1. Ni3In (P63/mmc), Ta substituting for In, 1 in 6: DFT-HSE06 electronic density of states near the Fermi level (within about 0.4 eV) 0.367 states/eV per atom, spin polarization ratio near the Fermi energy -13.80 %, maximum site-projected spin moment 0.708 Bohr magnetons
2. ScCu₃Ga₂ (P6₃/mmc), Hf at the Sc position, 1/6 substitution: DFT-PBEsol electronic density of states near the Fermi level (within about 0.4 eV) 0.366 states/eV per atom
3. CaZnO₂ (Pnma), (001) face, 10.7 Å thick: TM calculated E_gap 1.85 eV
4. CaZr₄Zn₅ (P4/mmm), (101) face, 6.6 Å thick: AM05 electronic density of states near the Fermi level (within about 0.2 eV) 1.205 states/eV per atom
5. Cs₂UO₄ (I4/mmm), (100) face, 4.4 Å thick: DFT-HSE06 calculated E_gap 3.62 eV
6. NiIn5 (I4/mcm), Ge substituting for In (10-fold site), 1 in 20: DFT-r2SCAN substitutional energy 0.49 eV
7. WCr2 (P63/mmc), (10-10) surface, 4.1 Å film: HISS electronic density of states near the Fermi level (within about 0.2 eV) 0.312 states/eV per atom
8. Co₉Ag₇ (P3m1), Ru at the Co position (site 2 of 9), doped with 3.7% ruthenium: DFT-r2SCAN electronic density of states near the Fermi level (within about 0.4 eV) 0.668 states/eV per atom, spin polarization ratio near the Fermi energy -58.53 %, total magnetization of the cell 49.73 Bohr magnetons, maximum site-projected spin moment 2.036 Bohr magnetons